First-principles data

1. NaAs (P212121): PBEsol ΔEf -0.4 eV/atom; vs experiment: formation enthalpy = -96.2 kJ/mol (single crystal, 298.15 K)
2. TiFeB2 (Pmn21): r²SCAN (remark: not the ground state; doubtful: it includes the strain energy of another functional's geometry) ΔEf -0.6 eV/atom